Simulation summary

Crystal	Space group	Case	Functional	Volume [Å³/atom]
trigonal HgMg₃Se₃Te	No. 156	+2.4% biaxial strain in the (11-20) plane	PBEsol+D3	28.1
MgZn2In2O6	R3m	-	SevenNet-l3i5 (machine-learned potential)	13.3